{"compound": "Ra₄YMn₃O₁₂", "space_group": "#166", "method": "r²SCAN+U", "number of electrons in occupied 4d states per Y atom": 1.4, "band center ε_4d − E_F of occupied Y states [eV]": -2.54, "number of electrons in occupied 3d states per Mn atom": 4.8, "band center ε_3d − E_F of occupied Mn states [eV]": -3.52, "number of electrons in occupied 2p states per O atom": 5.1, "band center ε_2p − E_F of occupied O states [eV]": -1.93}
{"compound": "Y₂AgGa₈", "space_group": "#123", "method": "DFT (r2SCAN)", "number of electrons in occupied 4d states per Y atom": 2.4, "band center ε_4d − E_F of occupied Y states [eV]": -2.89, "number of electrons in occupied 4d states per Ag atom": 9.6, "band center ε_4d − E_F of occupied Ag states [eV]": -6.34, "number of electrons in occupied 4s states per Ga atom": 1.2, "band center ε_4s − E_F of occupied Ga states [eV]": -6.25}
{"compound": "Y₁₁Mn₁₂C₁₈", "space_group": "#217", "method": "DFT (r2SCAN)", "number of electrons in occupied 4d states per Y atom": 2.0, "number of electrons in occupied 3d states per Mn atom": 5.7, "band center ε_3d − E_F of occupied Mn states [eV]": -2.81, "number of electrons in occupied 2p states per C atom": 3.3, "band center ε_2p − E_F of occupied C states [eV]": -3.93}
{"compound": "Ti₂TaAuC", "space_group": "#123", "method": "DFT (r2SCAN)", "number of electrons in occupied 3d states per Ti atom": 2.8, "band center ε_3d − E_F of occupied Ti states [eV]": -2.20, "number of electrons in occupied 5d states per Ta atom": 4.0, "band center ε_5d − E_F of occupied Ta states [eV]": -2.84, "number of electrons in occupied 5d states per Au atom": 9.5, "band center ε_5d − E_F of occupied Au states [eV]": -5.18}
{"compound": "Y₈SiSe₃S₄", "space_group": "#166", "method": "DFT (r2SCAN)", "number of electrons in occupied 4d states per Y atom": 2.1, "number of electrons in occupied 3p states per Si atom": 3.2, "band center ε_3p − E_F of occupied Si states [eV]": -2.25, "number of electrons in occupied 4p states per Se atom": 4.6, "band center ε_4p − E_F of occupied Se states [eV]": -4.96, "number of electrons in occupied 3p states per S atom": 4.6}
{"compound": "Y₇Ge₃N₂", "space_group": "#65", "method": "DFT (r2SCAN)", "number of electrons in occupied 4d states per Y atom": 1.9, "band center ε_4d − E_F of occupied Y states [eV]": -2.67, "number of electrons in occupied 4s states per Ge atom": 1.4, "band center ε_4s − E_F of occupied Ge states [eV]": -8.65, "number of electrons in occupied 4p states per Ge atom": 3.2, "band center ε_4p − E_F of occupied Ge states [eV]": -2.52}
{"compound": "La₂MnGe₃", "space_group": "#25", "method": "DFT (r2SCAN)", "number of electrons in occupied 4s states per Ge atom": 1.4, "band center ε_4s − E_F of occupied Ge states [eV]": -8.89, "number of electrons in occupied 4p states per Ge atom": 2.9, "band center ε_4p − E_F of occupied Ge states [eV]": -2.92}
{"compound": "Ca6PuO8", "space_group": "Fm-3m", "method": "r²SCAN+U", "number of electrons in occupied 6d states per Pu atom": 1.5, "occupied Pu 6d band centre relative to the VBM [eV]": -3.98, "number of electrons in occupied 5f states per Pu atom": 5.0, "occupied Pu 5f band centre relative to the VBM [eV]": -0.90, "number of electrons in occupied 2p states per O atom": 5.2, "occupied O 2p band centre relative to the VBM [eV]": -3.05}
{"compound": "ScNb₆Sn₅", "space_group": "#166", "method": "DFT (r2SCAN)", "number of electrons in occupied 3d states per Sc atom": 1.8, "band center ε_3d − E_F of occupied Sc states [eV]": -1.57, "number of electrons in occupied 4d states per Nb atom": 4.3, "band center ε_4d − E_F of occupied Nb states [eV]": -2.05, "number of electrons in occupied 5s states per Sn atom": 1.3, "band center ε_5s − E_F of occupied Sn states [eV]": -7.85}
{"compound": "Dy2B4O9", "space_group": "P-1", "method": "DFT (r2SCAN)", "number of electrons in occupied 5d states per Dy atom": 1.1, "occupied Dy 5d band centre relative to the VBM [eV]": -2.90, "number of electrons in occupied 2p states per B atom": 1.0, "occupied B 2p band centre relative to the VBM [eV]": -5.37, "number of electrons in occupied 2p states per O atom": 4.9, "occupied O 2p band centre relative to the VBM [eV]": -2.97}
{"compound": "Cu10Co4MnSn5S20", "space_group": "I-4", "method": "DFT (r2SCAN)", "number of electrons in occupied 5s states per Sn atom": 1.3, "occupied Sn 5s band centre relative to the VBM [eV]": -8.83, "number of electrons in occupied 5p states per Sn atom": 2.0, "number of electrons in occupied 3p states per S atom": 4.8, "occupied S 3p band centre relative to the VBM [eV]": -4.05}
{"compound": "RbPbCo₂Cl₈", "space_group": "#148", "method": "r²SCAN+U+rVV10", "number of electrons in occupied 4p states per Rb atom": 6.0, "band center ε_4p − E_F of occupied Rb states [eV]": -9.09, "number of electrons in occupied 6s states per Pb atom": 1.8, "band center ε_6s − E_F of occupied Pb states [eV]": -6.32, "number of electrons in occupied 6p states per Pb atom": 1.3, "number of electrons in occupied 3d states per Co atom": 7.2}
{"compound": "TaW₃", "space_group": "#166", "method": "DFT (r2SCAN)", "number of electrons in occupied 5d states per Ta atom": 4.0, "band center ε_5d − E_F of occupied Ta states [eV]": -2.43, "number of electrons in occupied 5d states per W atom": 4.9, "band center ε_5d − E_F of occupied W states [eV]": -2.65}
{"compound": "MnIrGe", "space_group": "#189", "method": "DFT (r2SCAN)", "number of electrons in occupied 3d states per Mn atom": 5.5, "band center ε_3d − E_F of occupied Mn states [eV]": -3.26, "number of electrons in occupied 5d states per Ir atom": 8.2, "band center ε_5d − E_F of occupied Ir states [eV]": -3.29, "number of electrons in occupied 4s states per Ge atom": 1.4, "band center ε_4s − E_F of occupied Ge states [eV]": -10.07}
{"compound": "CaLa2Te4", "space_group": "P2/m", "method": "r²SCAN+rVV10", "number of electrons in occupied 5d states per La atom": 1.9, "number of electrons in occupied 4f states per La atom": 0.2, "occupied La 4f band centre relative to the VBM [eV]": -1.00, "number of electrons in occupied 5s states per Te atom": 1.8, "occupied Te 5s band centre relative to the VBM [eV]": -10.00, "number of electrons in occupied 5p states per Te atom": 4.8}
{"compound": "Bi2AuF12", "space_group": "P-1", "method": "r²SCAN+rVV10", "number of electrons in occupied 2p states per F atom": 5.5, "occupied F 2p band centre relative to the VBM [eV]": -3.31}